Calculated properties

At the optB86b-vdW level, a bilayer of α-In2Se3-type In2S3 (fourfold side down) on α-In2Se3-type In2S3 (fourfold side up) in AcBbA AbBcA stacking (ε_biaxial = -4%, registry given bottom first, anions in caps) (remark: not checked against measurements; a layer's own planes slip at some shifts, so it may keep its form only by symmetry) shows a bilayer energy minus that of the AcBbA BcCaB stacking order of 74.69 meV per unit cell and a d_int (distance between the layers' facing atomic planes) of 3.652 Å.